DFT results

An O atom (of a hydroxyl; neighbours Ga at 1.84 Å (which has 4 O), In at 2.12 Å (5 O); H at 1.018 Å; 1.02 Å from the defect) at interstitial H (charge -1; as a hydroxyl; nearest metals Ga at 2.4 Å, Zn at 2.5 Å, In at 2.6 Å, Zn at 2.7 Å and Ga at 3.1 Å) in amorphous multicomponent oxide with In, Ga and Zn cations in a mole ratio of 2:1:1 was studied in LAK on r²SCAN geometries (remark: such values missed their lab check; a learned potential made the glass; metals trap two of the electrons, and in HSE06 such forms are almost never as stable as charge +1; includes a lasting rearrangement of the glass), where its NQCC C_Q for ¹⁷O equals 5.23 MHz and its quadrupolar asymmetry equals 0.44.
Within r2SCAN meta-GGA, an O atom (bonded to 3 In and 1 Zn; to 2 In and 1 Zn without the defect; 3.71 Å from the defect) at an O vacancy holding one H (charge -1; as H on metal; the missing O was bonded to 2 In, 1 Ga and 1 Zn; nearest metals Zn at 1.8 Å, In at 1.8 Å, Zn at 2.5 Å, In at 2.7 Å and In at 3.5 Å) in amorphous multicomponent oxide with In, Ga and Zn cations in a mole ratio of 4:1:1 (remark: such values missed their lab check; a learned potential made the glass; it may ionize in a larger cell; metals trap two of the electrons, and in HSE06 such forms are almost never as stable as charge +1) is found to have a NQCC C_Q for ¹⁷O of -3.13 MHz and a quadrupolar asymmetry of 0.49.
An O atom (neighbours In at 2.02 Å (which has 5 O), In at 2.04 Å (5 O), In at 2.15 Å (4 O); 3.19 Å from the defect) at an O vacancy (charge 0; the missing O was bonded to 2 In and 1 Ga; nearest metals In at 1.7 Å, In at 1.8 Å, Ga at 2.2 Å, In at 3.6 Å and Zn at 3.8 Å) in amorphous multicomponent oxide with In, Ga and Zn cations in a mole ratio of 10:1:1 was studied in r2SCAN meta-GGA (remark: such values missed their lab check; a learned potential made the glass; it may ionize in a larger cell), where its NQCC C_Q for ¹⁷O equals 4.42 MHz and its quadrupolar asymmetry equals 0.47.
An O atom (bonded to 1 In and 2 Ga; 3.91 Å from the defect) at interstitial H (charge -1; as H on metal; nearest metals Ga at 1.6 Å, In at 2.2 Å, Ga at 3.0 Å, Zn at 3.0 Å and Ga at 3.3 Å) in amorphous multicomponent oxide with In, Ga and Zn cations in a mole ratio of 2:3:1 was studied in LAK on r²SCAN geometries (remark: such values missed their lab check; a learned potential made the glass; usually not the lowest form at this charge; includes a lasting rearrangement of the glass), where its NQCC C_Q for ¹⁷O equals 4.37 MHz.
Within LAK on r²SCAN geometries, an O atom (bonded to 1 In, 2 Ga and 1 Zn; 3.88 Å from the defect) at interstitial H (charge +1; as a hydroxyl; nearest metals Ga at 2.5 Å, In at 2.7 Å, In at 2.8 Å, Ga at 3.1 Å and In at 3.1 Å) in InGaZnO4 in the amorphous phase (remark: such values missed their lab check; a learned potential made the glass) is found to have a NQCC C_Q for ¹⁷O of 3.70 MHz.
An O atom (bonded to 1 In, 1 Ga and 2 Zn at 1.82 to 2.33 Å) in amorphous multicomponent oxide with In, Ga and Zn cations in a mole ratio of 2:1:2 (undefected host, quenched structure no. 4) was studied in HSE06 on r²SCAN geometries (remark: such values missed their lab check; a learned potential made the glass), where its NQCC C_Q for ¹⁷O equals 3.70 MHz.
Within r2SCAN meta-GGA, an O atom (bonded to 3 Ga; 2.56 Å from the defect) at interstitial H (charge +1; as a hydroxyl; nearest metals Ga at 2.5 Å, Ga at 2.5 Å, Ga at 2.7 Å, Ga at 3.3 Å and Ga at 3.5 Å) in amorphous In-Ga oxide (In:Ga = 1:2) (remark: such values missed their lab check; a learned potential made the glass) is found to have a NQCC C_Q for ¹⁷O of 4.57 MHz and a quadrupolar asymmetry of 0.44.
An O atom (bonded to 2 Ga and 1 Zn; 3.65 Å from the defect) at interstitial H (charge -1; as a hydroxyl; nearest metals Ga at 2.4 Å, Ga at 2.5 Å, Ga at 2.5 Å, Ga at 2.7 Å and In at 3.3 Å) in amorphous multicomponent oxide with In, Ga and Zn cations in a mole ratio of 1:3:2 was studied in r2SCAN meta-GGA (remark: such values missed their lab check; a learned potential made the glass; it may ionize in a larger cell; metals trap two of the electrons, and in HSE06 such forms are almost never as stable as charge +1), where its NQCC C_Q for ¹⁷O equals 3.78 MHz and its quadrupolar asymmetry equals 0.70.
An O atom (bonded to 3 Ga; 3.76 Å from the defect) at an O vacancy holding one H (charge +1; as H on metal; the missing O was bonded to 4 Ga; nearest metals Ga at 1.8 Å, Ga at 2.1 Å, Ga at 2.2 Å, Ga at 2.3 Å and Ga at 3.4 Å) in Ga2O3 in the amorphous phase was studied in LAK on r²SCAN geometries (remark: such values missed their lab check; a learned potential made the glass), where its NQCC C_Q for ¹⁷O equals 5.32 MHz.
An O atom (bonded to 1 In and 4 Zn; 2.92 Å from the defect) at an O vacancy holding two H (charge 0; as two H on metals; the missing O was bonded to 1 In and 3 Zn; nearest metals Zn at 2.1 Å, Zn at 2.1 Å, Zn at 2.3 Å, In at 2.3 Å and Zn at 3.2 Å) in amorphous In-Zn-O with In:Zn = 1:3 was studied in HSE06 on r²SCAN geometries (remark: such values missed their lab check; a learned potential made the glass), where its NQCC C_Q for ¹⁷O equals 1.62 MHz.
Within HSE06 on r²SCAN geometries, an O atom (bonded to 3 In and 1 Zn; 3.00 Å from the defect) at interstitial H (charge -1; as H on metal; nearest metals In at 1.9 Å, In at 2.0 Å, In at 2.8 Å, In at 3.1 Å and In at 3.4 Å) in amorphous multicomponent oxide with In, Ga and Zn cations in a mole ratio of 2:2:1 (remark: such values missed their lab check; a learned potential made the glass; usually not the lowest form at this charge) is found to have a NQCC C_Q for ¹⁷O of -2.93 MHz.
An O atom (bonded to 3 In and 1 Ga; 3.35 Å from the defect) at an O vacancy (charge +2; the missing O was bonded to 3 In and 1 Ga; nearest metals In at 2.1 Å, Ga at 2.1 Å, In at 2.4 Å, In at 2.7 Å and Ga at 3.1 Å) in amorphous In-Ga-O with In:Ga = 2:1 was studied in HSE06 on r²SCAN geometries (remark: such values missed their lab check; a learned potential made the glass), where its NQCC C_Q for ¹⁷O equals -3.11 MHz.